{"formula": "Nb3Ni6Al2", "sg": "Im-3m", "case": "(100) surface, no spin", "xc": "DFT-r2SCAN", "surface formation energy [J/m²]": 2.50}